DFT results

r2SCAN meta-GGA predicts that Cs4GeO4 in P-1 has an O 2p PDOS per atom integrated over occupied states of 5.2 and a barycentre of the filled part of the O 2p band referenced to the valence band edge E_v of -1.05 eV.
r²SCAN+U gives FMn₂O₃ in No. 74 an E_f of -2.1 eV per atom.